Computed values

| compound | space group | system | method | result | experiment |
|---|---|---|---|---|---|
| Ru2La4I | R-3m | - | r²SCAN+rVV10 | ΔHf -0.6 eV atom⁻¹ | - |
| SnAg3Te3 | P2_1/c | - | hybrid DFT (HSE06) | computed direct band gap 0.77 eV; computed band gap including spin-orbit coupling 0.55 eV | - |
| PdMgF6 | R-3 | - | DFT (r2SCAN) | calculated density 4.24 g/cm³; formation energy with respect to competing phases -69 meV atom⁻¹; E_coh per atom 3.74 eV atom⁻¹ | density = 4.21 g/cm³ (LiSbF6 type, X-ray) |
| NiTe | R-3m | - | r²SCAN+rVV10 | bulk modulus B 47 GPa | NiTe (P63/mmc): bulk modulus = 103 GPa |
| In2ZnCu2S5 | Cm | - | DD-r²SCANH with spin-orbit coupling | computed bandgap energy 1.1 eV | - |
| MoPt2Si3 | Pmc21 | (010) surface | DFT (r2SCAN) | surface energy 2.0 J m-2 | - |
| TaZr2Te6 | C2/m | - | r²SCAN+D4 | ΔHf -0.8 eV atom⁻¹ | - |
| InYSe2 | R-3m | start: r²SCAN | G0W0 from r²SCAN | lowest direct Eg^QP (G0W0 from r2SCAN) 2.71 eV; energy of the minimum direct gap above Eg in r²SCAN-based G₀W₀ 1.04 eV | - |
| Au12Pd5Ba2 | R-3m | B interstitial | DFT (r2SCAN) | binding energy of an extra boron atom to the host lattice -0.39 eV; change in cell volume induced by one extra boron atom 11.8 Å3; net cell magnetic moment change ΔM for one added B atom 0.00 μB | - |
| Bi3NbO7 | C2221 | - | hybrid DFT (HSE06) | computed bandgap energy 3.0 eV | - |
| Pd4Ca3Si4(114) surface | Immm | - | DFT (r2SCAN) | WF 3.9 eV | - |
| Zr2O(2-1-12) surface | P312 | - | DFT (r2SCAN) | surface energy 1.8 J m-2 | - |
| Sc2C | P-3m1 | - | r²SCAN+rVV10 | bulk modulus B 84 GPa | - |
| ordered Mg0.8Zn0.2O(310) surface | I4/m | - | DFT (r2SCAN) | surface energy 1.0 J m-2 | - |
| ordered Ga0.75Al0.25P | I-42m | Mg interstitial | r²SCAN, against HSE06's band edges | donor ionisation energy (EC − ED) 0.10 eV; min(ET − EV, EC − ET) for the deepest defect level 0.10 eV | - |
| SnSc3B | Pm-3m | - | r²SCAN+rVV10 | ΔHf -0.7 eV atom⁻¹ | - |
| In2Te | P-3m1 | O interstitial | r²SCAN+rVV10 | binding energy of an extra oxygen atom to the host lattice 2.15 eV; change in cell volume induced by one extra oxygen atom 9.7 Å3; net cell magnetic moment change ΔM for one added O atom 0.00 μB | - |
| AlNiZr | P-62m | - | DFT (r2SCAN) | ΔHf -0.7 eV atom⁻¹ | - |
| Ru2Y5(111) surface | C2/c | - | DFT (r2SCAN) | surface energy 1.1 J m-2 | - |
| Ba24Sr7CaO32 | R3m | - | r²SCAN0 | computed bandgap energy 4.5 eV | - |
| Mn2CaGe2 | I4/mmm | - | DFT (r2SCAN) | calculated density 5.19 g/cm³; formation energy with respect to competing phases -77 meV atom⁻¹; E_coh per atom 3.78 eV atom⁻¹; density of states at the Fermi level 0.25 per eV per atom | - |
| Ga3Ru4Mn | Im-3m | - | DFT (r2SCAN) | ΔHf -0.3 eV atom⁻¹ | - |
| Al2Zn3S6 | R3 | - | hybrid DFT (HSE06) | computed bandgap energy 3.8 eV | - |
| ordered ZnSnSb1.5P0.5 | C2 | - | hybrid DFT (HSE06) | computed direct band gap 0.58 eV; computed band gap including spin-orbit coupling 0.43 eV; calculated density 5.44 g/cm³; formation energy with respect to competing phases 23 meV atom⁻¹ | - |